Computed values

formula	space group	system	theory	remark	result
Y5ZrSb6	C2/m	-	DFT (PBEsol)	-	average DOS within approximately ±0.4 eV of the Fermi level 0.287 states/eV per atom
InSc3S	R-3m, rhombohedral	Ge_{In} defect, substitution level 1/7	DFT (PBEsol)	-	energy of substitution 0.40 eV
Y3In2N5	Immm	-	DFT (r2SCAN)	-	V/N 13.9 Å3/atom
Sn6PtSr2	P-3m1, trigonal	(0001) surface plane, 12.0 Å thick layer	DFT (r2SCAN)	-	computed Eg 0.00 eV
NaSe	P63/mmc, hexagonal	As_{Se} defect, substitution level 1/16	hybrid DFT (HSE06)	doubtful: it includes the strain energy of another functional's geometry	energy of substitution 1.85 eV
CoI3	C2/m, monoclinic	Br_{I} defect (site 1 of 2), substitution level 1/24	BEEF-vdW	-	computed widest band gap in the vicinity of the Fermi level 0.627 eV; computed HOMO-LUMO energy gap ΔEHL 0.627 eV
HgCd3Ca4Ge4	I-42m, tetragonal	-	DFT (r2SCAN)	-	average DOS within approximately ±0.4 eV of the Fermi level 0.209 states/eV per atom; mixing enthalpy with respect to P4/nmm CaHgGe and P4/nmm CaCdGe -2.763 meV per atom
ScLaAs2Te2	Pmn21, orthorhombic	-	MACE-MPA-0 (machine-learned potential)	-	bulk modulus 57 GPa
Al5Rh6Hf	Cmmm, orthorhombic	(010) surface plane, 6.3 Å thick layer	DFT (r2SCAN)	doubtful	average DOS within approximately ±0.2 eV of the Fermi level 0.686 states/eV per atom
AuCu3-type Al3U	-	(111) surface plane, 9.7 Å thick layer	DFT (PBEsol)	not the ground state; doubtful	E_vac − EF 3.64 eV
Nb2PdS6	C2/m, monoclinic	Br_{S} defect (site 2 of 3), substitution level 1/18	PET-OMat-S (machine-learned potential)	doubtful: it includes the strain energy of another functional's geometry	energy of substitution 0.01 eV
BaIrP	Cmce	-	DFT (r2SCAN)	-	unit cell dimension a 10.01 Å; unit cell dimension b 7.711 Å; c lattice constant 7.708 Å; crystallographic density Dx 8.053 g/cc; average nearest-neighbour interatomic distance 2.618 Å; minimum atomic pair distance r_min 2.236 Å
MgSrBa2O	P4/mmm, tetragonal	Y_{Ba} defect, substitution level 1/12	PET-OMAD-S (machine-learned potential)	-	energy of substitution -0.36 eV
Cd3Hg2S5	Imm2	-	hybrid DFT (HSE06)	-	computed Eg 1.29 eV
AuZnPt2	C2/c, monoclinic	-	DFT (r2SCAN)	-	crystallographic density Dx 17.57 g/cc; average nearest-neighbour interatomic distance 2.682 Å; unit cell dimension a 5.554 Å; unit cell dimension b 11.01 Å; c lattice constant 4.855 Å; angle between the a and c axes of the conventional cell 123.8 °
FrRbK2Br4	P2/m	-	DFT (PBEsol)	-	me* 0.35 m_e